Calculated properties

1. ZrTiAs₂ in P6₃mc, #186, Mo atom occupying a Ti lattice site, sublattice concentration 1/8: HISS D(E) averaged from about 0.4 eV below to about 0.4 eV above EF 0.322 states/eV per atom
2. BaGa₃Al₄ in P4/mmm, #123, Si atom occupying a Ga lattice site (8-fold site), sublattice concentration 1/24: PBEsol D(E) averaged from about 0.4 eV below to about 0.4 eV above EF 0.242 states/eV per atom
3. Pd₆Ag₅Sn in P2/m, #10, neutral Pd-on-Ag antisite defect (next to 4 Ag and 8 Pd), 24-atom supercell: r2SCAN D(E) averaged from about 0.4 eV below to about 0.4 eV above EF 0.338 states/eV per atom
4. RuCoNi₂ in P6̄m2, #187, Cu atom occupying a Ru lattice site, 25% Cu doping: LDA D(E) averaged from about 0.4 eV below to about 0.4 eV above EF 1.355 states/eV per atom, near-EF spin polarization -35.09 %, M_tot per cell 11.06 μ_B, max. atomic spin moment ms 1.693 μ_B